{"compound": "CsLiGeF₆", "space_group": "P312", "method": "DFT (PBEsol)", "volume [Å³/atom]": 16.8}